Compound	Space group	System	Functional	Remark	Principal component of A(⁶⁷Zn) with the smallest absolute value [MHz]	Intermediate-magnitude principal value of the ⁶⁷Zn hyperfine tensor [MHz]	⁶⁷Zn principal hyperfine coupling constant (largest in magnitude) [MHz]
B4 ZnO	-	zinc–oxygen divacancy (Va_Zn–Va_O), charge +1, spin 1/2, about C1 symmetry, nucleus: Zn with 4 O at 1.93 to 1.99 Å, 1.99 Å from the atom with the most spin	HSE	the isotropic part lacks core polarization	-17.9	-18.8	-24.2
InGaZnO4	P2/m, monoclinic	vacancy–Sn complex (Va_Ga–Sn_Ga), Ga and Zn ordered in rows, charge -1, spin 1/2, about C1 symmetry, nucleus: Zn with 4 O at 1.96 to 1.99 Å, 1.99 Å from the atom with the most spin	HSE	this charge is never the stable one; the isotropic part lacks core polarization	-14.2	-15.1	-18.5
diamond cubic Si	Fd-3m, cubic	Zn–As complex (Zn_Si–As_Si), charge +1, spin 1, about C3v symmetry, nucleus: Zn with 3 Si at 2.43 to 2.44 Å and 1 As at 2.44 Å, part of the defect and with the most spin	HSE	the ground state is unsure; probably depends on the cell's size; the isotropic part lacks core polarization	-16.8	-16.8	-32.3